First-principles data

With DFT-r2SCAN, we obtain for the 119Sn Mössbauer parameters of Y2Ru3Sn5 in Ibam a mean isomer shift δ with respect to CaSnO3 or SnO2 of 1.77 mm/s.
With DFT-r2SCAN, we obtain for the 119Sn Mössbauer parameters of Y2RuSn2 in C2/m a mean isomer shift δ with respect to CaSnO3 or SnO2 of 1.77 mm/s.
Calculations on the 119Sn Mössbauer parameters of GdNi2Sn2 in P4/nmm with DFT-r2SCAN yield a mean isomer shift δ with respect to CaSnO3 or SnO2 of 1.63 mm/s.
With DFT-r2SCAN, we obtain for the 119Sn Mössbauer parameters of AuIn3Sn2S8 in R3m a mean isomer shift δ with respect to CaSnO3 or SnO2 of 2.54 mm/s.
With r2SCAN+rVV10, we obtain for the 119Sn Mössbauer spectrum of SnF3 in P-1 a mean isomer shift δ with respect to CaSnO3 or SnO2 of 1.77 mm/s.
Calculations on the 119Sn Mössbauer parameters of BaAg6Sn6 in Immm with DFT-r2SCAN yield a mean isomer shift δ with respect to CaSnO3 or SnO2 of 2.49 mm/s.
With DFT-r2SCAN, we obtain for the 119Sn Mössbauer spectrum of ThCu2Sn2 in P4/nmm a mean isomer shift δ with respect to CaSnO3 or SnO2 of 1.72 mm/s.
Calculations on the 119Sn Mössbauer parameters of YPdSn3 in Cmmm with DFT-r2SCAN yield a mean isomer shift δ with respect to CaSnO3 or SnO2 of 1.87 mm/s.
With DFT-r2SCAN, we obtain for the 119Sn Mössbauer parameters of Ti12Sn3Sb in Pmmm a mean isomer shift δ with respect to CaSnO3 or SnO2 of 1.47 mm/s.
With DFT-r2SCAN, we obtain for the 119Sn Mössbauer spectrum of BaAg6Sn4 in P-6m2 a mean isomer shift δ with respect to CaSnO3 or SnO2 of 2.10 mm/s.
Calculations on the 119Sn Mössbauer parameters of Ce2Rh3Sn5 in Cmc2_1 with DFT-r2SCAN yield a mean isomer shift δ with respect to CaSnO3 or SnO2 of 1.88 mm/s.
With DFT-r2SCAN, we obtain for the 119Sn Mössbauer spectrum of Li13Sn5 in P-3m1 a mean isomer shift δ with respect to CaSnO3 or SnO2 of 1.92 mm/s.